Ba$_{3}$In$_{2}$O$_{6}$(001)/Ca$_{4}$Al$_{6}$O$_{13}$(100) by r2SCAN+rVV10 with HSE06 band edges => valence offset (film less substrate) 1.54 eV, conduction offset (film less substrate) -1.95 eV
ScTc2SiC (Cmcm), partner: GaN(10-10), face: (0 1 0) by r2SCAN+rVV10 with HSE06's edges => Schottky barrier for electrons against GaN(10−10) by r2SCAN+rVV10 with HSE06's edges 1.46 eV, Schottky barrier for holes against GaN(10−10) by r2SCAN+rVV10 with HSE06's edges 1.79 eV
TiO$_{2}$(110) (P4$_{2}$/mnm) contacted by CrO$_{2}$(110), lattice match 2 by r2SCAN+rVV10 with HSE06 band edges (remark: this method failed a lab check: a barrier's change between two metals on one substrate) => electron barrier 2.23 eV, hole barrier 1.14 eV
YSb(100) deposited on CuInTe$_{2}$(001) by r2SCAN+rVV10 (remark: this method failed a lab check: work of separation) => work of separation 0.715 J/m²